First-principles data

Within PBE0, a neutral O vacancy (site 1 of 3) in BeV2O6 in C2 (36-atom cell) is found to have a calculated largest energy gap near the Fermi level of 3.145 eV, a calculated HOMO-LUMO gap of 3.145 eV and a total magnetization of the cell of 2 μB.
Within r2SCAN meta-GGA, a neutral missing O atom (2-fold site) in NaBi$_2$TaO$_6$ in R3, rhombohedral (calculated in a cell of 40 atoms) is found to have a maximum displacement of a host atom from its unrelaxed position of 0.331 Å.
Within BEEF-vdW, a (100)-oriented FePtPdNi surface in I$\bar{4}$m2, tetragonal (d$_{slab}$ = 7.6 Å) is found to have a vacuum work function of 5.06 eV.
Sc3Ge2 in R-3 was studied in HISS, where its density of electronic states g(E) within roughly 0.4 eV on either side of the Fermi level equals 0.412 states/eV per atom.
La$_5$Pd$_2$Al in Fmmm, orthorhombic was studied in r2SCAN meta-GGA, where its a equals 11.61 Å, its lattice parameter b equals 11.61 Å and its c-axis lattice parameter equals 13.78 Å.
Within DFT-LDA, a (100)-oriented D1a MoNi$_4$ surface (d$_{slab}$ = 11.3 Å) is found to have a vacuum work function of 5.07 eV.
Within HSE06 hybrid DFT, a neutral native Hf interstitial in Hf$_3$Pd$_4$Bi$_2$Sb$_2$ in Fmm2, orthorhombic (33 atoms per supercell, pure elements as reference) (remark: doubtful: it includes the strain energy of another functional's geometry) is found to have a formation energy of 0.99 eV.
beta-As2Te3 in R-3m was studied in MN12-SX, where its calculated largest energy gap near the Fermi level equals 0.580 eV and its calculated HOMO-LUMO gap equals 0.580 eV. When As2Te3 (monoclinic, C2/m) is measured, the band gap is 1.0 eV (0 K).